First-principles data

Calculations on cubic tungstic oxide with DFT-PBE (remark: doubtful) yield a directionally averaged hole effective mass (harmonic mean) of 1.721 m_e. Calculations on Sr3AlAs3 (space group Cmce) with DFT (r2SCAN) yield a directionally averaged hole effective mass (harmonic mean) of 0.539 m_e. With GLLB-SC, we obtain for scheelite zirconium germanate (remark: doubtful) a directionally averaged hole effective mass (harmonic mean) of 1.697 m_e. Calculations on CdZnW2O8 (space group P2) (-0.8% biaxial strain in the (100) plane) with DFT-PBE (remark: doubtful) yield a directionally averaged hole effective mass (harmonic mean) of 2.496 m_e. Calculations on Rb2CsScF6 (space group I4/m) (+1.2% biaxial strain in the (110) plane) with DFT (r2SCAN) (remark: doubtful) yield a directionally averaged hole effective mass (harmonic mean) of 3.494 m_e. With DFT-PBE, we obtain for ordered CsCl0.25Br0.75 (space group Cmmm) (remark: doubtful) a directionally averaged hole effective mass (harmonic mean) of 1.585 m_e. With DFT-PBE, we obtain for Ba2YNbO6 (space group Fm-3m) (+1.5% uniaxial strain along [111], other dimensions held) (remark: doubtful) a directionally averaged hole effective mass (harmonic mean) of 1.482 m_e. Calculations on ordered Ge0.2Si0.8C (space group I-4m2) with DFT (LDA) yield a directionally averaged hole effective mass (harmonic mean) of 0.471 m_e. With DFT-PBE, we obtain for Li8S3O (space group Pm-3m) ((001) in-plane biaxial strain of +0.75%) a directionally averaged hole effective mass (harmonic mean) of 0.800 m_e, an energy relative to the unstrained structure of 0.523 meV per atom and an avg. in-plane stress (+ = tension) of 0.822 GPa. With AM05, we obtain for AlB2N3 (space group Cmc2_1) (remark: doubtful) a directionally averaged hole effective mass (harmonic mean) of 1.138 m_e. With DFT (LDA), we obtain for Zn2CdSe3 (space group Cmc2_1) a directionally averaged hole effective mass (harmonic mean) of 0.199 m_e. Calculations on NaLiSiH6 (space group F-43m) with DFT (r2SCAN) yield a directionally averaged hole effective mass (harmonic mean) of 0.624 m_e. Calculations on In2AlGaS6 (space group R3) with RPBE yield a directionally averaged hole effective mass (harmonic mean) of 0.690 m_e. Calculations on ordered In0.5Ga1.5O3 (space group Cm) (+3.6% biaxial strain in (100), no Poisson relaxation) with vdW-DF-C09 yield a directionally averaged hole effective mass (harmonic mean) of 4.978 m_e. With PBE+U, we obtain for ordered Mg0.5Zn0.5O (space group P-6m2) ((10-10) in-plane biaxial strain of -1.5%) a directionally averaged hole effective mass (harmonic mean) of 1.079 m_e, an energy relative to the unstrained structure of 2.831 meV per atom and an avg. in-plane stress (+ = tension) of -2.566 GPa. Calculations on LuScTa2O8 (space group Cm) with DFT-PBEsol yield a directionally averaged hole effective mass (harmonic mean) of 2.678 m_e. Calculations on Mg2ZrSiO6 (space group R3) with PBE+U (remark: doubtful) yield a directionally averaged hole effective mass (harmonic mean) of 2.562 m_e. With GFN1-xTB (tight binding), we obtain for beta-Si3N4 (space group P63/m) (+1% biaxial strain in the (0001) plane) a directionally averaged hole effective mass (harmonic mean) of 1.756 m_e, an energy relative to the unstrained structure of 2.897 meV per atom and an avg. in-plane stress (+ = tension) of 4.040 GPa. With DFT (r2SCAN), we obtain for GaBN2 (space group P3m1) a directionally averaged hole effective mass (harmonic mean) of 0.694 m_e. With AM05, we obtain for Fe2GeS2Se (space group Pc) (-1.6% uniaxial strain along [001]) (remark: doubtful) a directionally averaged hole effective mass (harmonic mean) of 0.559 m_e. With DFT (r2SCAN), we obtain for ordered CdS0.25Se0.5Te0.25 (space group Pm) ((001) in-plane biaxial strain of -2%) a directionally averaged hole effective mass (harmonic mean) of 0.275 m_e, an energy relative to the unstrained structure of 5.430 meV per atom and an avg. in-plane stress (+ = tension) of -1.365 GPa. With DFT-PBEsol, we obtain for ordered Sn0.5Ge0.25Si0.25O2 (space group Cmm2) ((010) in-plane biaxial strain of -1.2%) a directionally averaged hole effective mass (harmonic mean) of 1.470 m_e, an energy relative to the unstrained structure of 6.009 meV per atom and an avg. in-plane stress (+ = tension) of -7.483 GPa. With LAK, we obtain for AlIn3PAs3 (space group Pm) (remark: doubtful) a directionally averaged hole effective mass (harmonic mean) of 0.179 m_e. Calculations on SiO2 (silicon dioxide) (space group Fddd) with PBE+D3 yield a directionally averaged hole effective mass (harmonic mean) of 2.320 m_e.